According to r2SCAN, InTi₄N₃(0001) surface (space group P6₃/mmc) (Ti termination above N and, on the other side, In termination above Ti) has an average surface formation energy of 1.98 J/m² and a tensile surface stress averaged over both faces and all in-plane directions of 2.2 N/m. According to r2SCAN, lanthanum nickel carbide(011) surface (space group Amm2) (La termination above C and, on the other side, Ni termination above C) has an average surface formation energy of 1.56 J/m² and a tensile surface stress averaged over both faces and all in-plane directions of 1.0 N/m. At the r2SCAN level, ZnIn₂SnO₆(112̄0) surface (space group R3) (O termination above O and O and, on the other side, O termination above O, O and ZnIn₂Sn) shows an average surface formation energy of 1.44 J/m², an energy of filled surface states above the top of the valence band of 0.63 eV and a tensile surface stress averaged over both faces and all in-plane directions of 1.9 N/m. At the r2SCAN level, Mn₃ZnC(111) surface (space group Pm3̄m) (Mn₃Zn termination above C and, on the other side, C termination above Mn₃Zn) shows an average surface formation energy of 2.01 J/m² and a tensile surface stress averaged over both faces and all in-plane directions of 1.2 N/m. At the r2SCAN level, NiAs-type vanadium phosphide(101̄1) surface (V termination above P and, on the other side, P termination above V) shows an average surface formation energy of 2.03 J/m² and a tensile surface stress averaged over both faces and all in-plane directions of 0.6 N/m. According to r2SCAN, TbMgCo₄(100) surface (space group F4̄3m) (2 Co termination above Tb and, on the other side, Mg termination above 2 Co) has an average surface formation energy of 1.91 J/m² and a tensile surface stress averaged over both faces and all in-plane directions of 1.6 N/m. At the r2SCAN level, Ag₄InP₁₀(101̄1) surface (space group R3m) (Ag₂InP termination above 3 P and, on the other side, AgP₃ termination above 3 P) shows an average surface formation energy of 0.51 J/m² and a tensile surface stress averaged over both faces and all in-plane directions of 0.3 N/m. According to r2SCAN+rVV10, the (101) surface of Ca4Sb2S (space group I-42d) (ending in half a plane of Sb over Ca) has an average surface formation energy of 0.85 J/m², an energy of filled surface states above the top of the valence band of 0.46 eV, a surface LUMO depth below the bulk conduction band minimum of 0.77 eV and a tensile surface stress averaged over both faces and all in-plane directions of -0.5 N/m. At the r2SCAN level, the (100) surface of L12 HfAl3 (space group Pm-3m) (ending in HfAl over 2 Al and, on the other side, ending in 2 Al over HfAl) shows an average surface formation energy of 1.57 J/m² and a tensile surface stress averaged over both faces and all in-plane directions of 2.4 N/m. At the r2SCAN+U level, Ni₅O₈(110) surface (space group C2/m) (O termination above Ni and, on the other side, O termination above O) shows an average surface formation energy of 1.33 J/m², a surface LUMO depth below the bulk conduction band minimum of 0.45 eV and a tensile surface stress averaged over both faces and all in-plane directions of 0.4 N/m. At the r2SCAN level, Pt₂RhSb(101) surface (space group P4/mmm) (PtRh termination above PtSb and, on the other side, PtSb termination above PtRh) shows an average surface formation energy of 1.26 J/m² and a tensile surface stress averaged over both faces and all in-plane directions of 1.8 N/m. According to r2SCAN, the (100) surface of WRu3 (space group Pm-3m) (ending in WRu over 2 Ru and, on the other side, ending in 2 Ru over WRu) has an average surface formation energy of 3.31 J/m² and a tensile surface stress averaged over both faces and all in-plane directions of 3.3 N/m. At the r2SCAN level, Zn₄SeS₃(101̄16) surface (space group R3m) (Zn₄SeS₃ termination above Zn₄SeS₃) shows an average surface formation energy of 0.50 J/m² and a tensile surface stress averaged over both faces and all in-plane directions of 0.3 N/m. At the r2SCAN level, Mn₅Sn₇(100) surface (space group I4mm) (Mn₃Sn₃ termination above 2 Sn and, on the other side, 2 Sn termination above Mn) shows an average surface formation energy of 0.74 J/m² and a tensile surface stress averaged over both faces and all in-plane directions of 1.0 N/m. According to r2SCAN, L12 TiRh₃(110) surface (TiRh termination above 2 Rh and, on the other side, 2 Rh termination above TiRh) has an average surface formation energy of 2.53 J/m² and a tensile surface stress averaged over both faces and all in-plane directions of 1.8 N/m. At the r2SCAN level, BaZnGa₂Si(001) surface (space group Imm2) (a half layer of Ba termination above Si and, on the other side, a half layer of Ba termination above Ga) shows an average surface formation energy of 0.95 J/m² and a tensile surface stress averaged over both faces and all in-plane directions of 1.5 N/m. According to r2SCAN, Gd₄Al₄O₁₁(100) surface (space group Pm) (2 O termination above Gd₂Al₂ and, on the other side, 2 O termination above O, Gd₂Al₂, O, 2 O, 2 O and O) has an average surface formation energy of 1.61 J/m², a surface LUMO depth below the bulk conduction band minimum of 0.54 eV and a tensile surface stress averaged over both faces and all in-plane directions of 2.5 N/m. At the r2SCAN+rVV10 level, ZnSnBi₂(101) surface (space group I4̄2d) (a half layer of Zn termination above Bi) shows an average surface formation energy of 0.56 J/m² and a tensile surface stress averaged over both faces and all in-plane directions of 0.6 N/m. According to r2SCAN, the (001) surface of La3NiPd (space group C2/m) (ending in Ni over La and, on the other side, ending in La over La and Pd) has an average surface formation energy of 0.79 J/m² and a tensile surface stress averaged over both faces and all in-plane directions of 0.7 N/m. At the r2SCAN level, VCr₃Al₂C₂(101̄1) surface (space group P3m1) (V termination above C and, on the other side, Al termination above Cr and C) shows an average surface formation energy of 2.20 J/m² and a tensile surface stress averaged over both faces and all in-plane directions of 1.3 N/m. At the r2SCAN level, Zr₄CuO₂(001) surface (space group Cmcm) (Zr termination above O and, on the other side, O termination above Zr) shows an average surface formation energy of 1.60 J/m² and a tensile surface stress averaged over both faces and all in-plane directions of 1.2 N/m. According to r2SCAN, the (001) surface of Sr2YTaO6 (space group I4/m) (ending in O over 2 Sr and, on the other side, ending in YTaO4 over O) has an average surface formation energy of 1.23 J/m², an energy of filled surface states above the top of the valence band of 0.70 eV, a surface LUMO depth below the bulk conduction band minimum of 0.55 eV and a tensile surface stress averaged over both faces and all in-plane directions of 0.9 N/m. According to r2SCAN, CaCu₄Al₈(101) surface (space group I4/mmm) (Al termination above Cu₂Al₂ and, on the other side, Al termination above CaCu₂Al₂) has an average surface formation energy of 1.22 J/m² and a tensile surface stress averaged over both faces and all in-plane directions of 1.6 N/m. According to r2SCAN, Cu₃AsS₄(111) surface (space group P4̄3m) (4 S termination above Cu₃As and, on the other side, Cu₃As termination above 4 S) has an average surface formation energy of 0.34 J/m² and a tensile surface stress averaged over both faces and all in-plane directions of 0.6 N/m.